rev-vdW-DF2//r²SCAN+rVV10 run on LiF(100), ligand transfer F* + In(CH3)3 → CH3* + InF(CH3)2, which hands CH3 to a top Li atom (originally bonded to 5 F), 1.18 nm² cell (remark: r2SCAN+rVV10 missed its lab check on barriers; a higher saddle may lie on the way; no saddle was found; the ligand ends on another atom) finished: overall barrier (largest rise from any state to a later one, desorption included) = 2.80 eV
HSE06-D3(BJ)//r²SCAN+rVV10 with a ωB97M-V cluster correction run on Si(110):H (1 H per top Si), etch step (*Si)(*SiH)2SiH + Br(g) → (*Si)(*SiH)2Si• + HBr(g) (Br• taking H), 1.25 nm² surface cell (remark: r2SCAN+rVV10 missed its lab check on barriers; no saddle was found; semilocal DFT tends to lower or remove radicals' barriers) finished: overall barrier (largest rise from any state to a later one, desorption included) = 0.16 eV
HSE06-D3(BJ)//r²SCAN+rVV10 run on β-Si3N4(0001) with 6.0 surface NH2 and 6.0 surface NH species per square nanometre, reaction Hf-N-H* + Si2Cl6 → Hf-N-Si(SiCl3)Cl2* + HCl (next cycle's ligand exchange; following N-H* + HfCl4 → N-HfCl3* + HCl and then N-HfCl3* + NH3 → N-HfCl2(NH2)* + HCl and then N-HfCl2(NH2)* + NH3 → N-HfCl(NH2)2* + HCl and then N-HfCl(NH2)2* + NH3 → N-Hf(NH2)3* + HCl; the grafted Hf is bonded to one N and two NH2 of the surface; SiCl3 = trichlorosilyl), 1.50 nm² surface cell (remark: r2SCAN+rVV10 missed its lab check on barriers; a higher saddle may lie on the way; a lower path may exist; the path ends above the lowest product, and the step's own rise may be far lower) finished: overall barrier (largest rise from any state to a later one, desorption included) = 1.23 eV
BEEF-vdW on rescaled rev-vdW-DF2 geometries run on N in-diffusion at Si/Ti-terminated TiSi(210), axes b < c < a, the most weakly bound atom of an adsorbed layer of 10.3 N atoms/nm² (10 per cell), with the others left on the surface, from its most stable site up to 2.15 Å deep to that 2.15 to 4.3 Å deep (remark: not checked against measurements; the layer reconstructs the surface, and other reconstructions may be lower) finished: overall barrier (without zero-point energy) = 1.95 eV
rev-vdW-DF2//r²SCAN+rVV10 run on hydroxylated rutile SnO2 (110) surface with terminal and bridging OH densities of 4.7 and 4.7 nm⁻² respectively, reaction O-H* + Sn(tBu)(NMe2)3 → O-Sn(tBu)(NMe2)2* + HNMe2 (first ligand exchange), 1.29 nm² surface cell (remark: r2SCAN+rVV10 missed its lab check on barriers; no saddle was found; sensitive to the slab's thickness; the barrier from the intact adsorbed state is unknown) finished: overall barrier (largest rise from any state to a later one, desorption included) = 0.76 eV
RPBE on rescaled rev-vdW-DF2 geometries run on inward transport of atomic fluorine at the NiAl (100) facet terminated by aluminum, 1.5 F/nm², most stable surface site → most stable subsurface site within the top 2.15 Å (remark: not checked against measurements) finished: overall barrier (without zero-point energy) = 4.70 eV
ωB97M-V//r²SCAN+rVV10 run on amorphous GaF3, ligand transfer F* + Sn(acac)2 → acac* + SnF(acac), which hands acac to a top Ga atom (originally bonded to 5 F), 1.39 nm² cell (remark: r2SCAN+rVV10 missed its lab check on barriers; a lower path may exist; a more strongly bound state lies off this path; one site of one small amorphous model) finished: overall barrier (largest rise from any state to a later one, desorption included) = 1.05 eV
r²SCAN+rVV10 on rescaled rev-vdW-DF2 geometries run on O migration (outward) at PtSi(011) (Si termination), lattice setting b < a < c, 1.3 × 10¹⁴ O atoms/cm², initial state the most stable site at depth ≤ 2.37 Å, final state the most stable surface site (remark: not checked against measurements; metastable, as a structure with a displaced host atom lies lower; the saddle leads to a state with a displaced host atom) finished: overall barrier (without zero-point energy) = 1.20 eV